DFT results

| Formula | System | Method | Remark | Adsorption energy of the intact molecule, negative when bound [eV] |
|---|---|---|---|---|
| a-SiO2 (4.1 OH/nm²) | (dimethylamino)dimethyl(octyl)silane adsorbed, in-plane cell area 2.90 nm² | optB88-vdW//r²SCAN+rVV10 | not checked against measurements; crowded by its periodic images; one patch of a glass that a learned potential made; the slab has a lower form | -1.67 |